Calculated properties

Formula, Method, Remark, Activation barrier from the separately adsorbed reactants [eV]
the reaction cyclo[C(CHC)CHCCHCHCH]* + O* → cyclo[C(CHC)CCCHCHCH]* + OH* on Ru(0001), RPBE//rev-vdW-DF2, a much lower path may exist, 1.73
the reaction Mo(OH)F4* + H* → MoF4* + H2O* on Mo(110), optB88-vdW//rev-vdW-DF2, "the same calculation in rev-vdW-DF2 missed its lab check; a lower path, on which other bonds change too, may exist", 1.82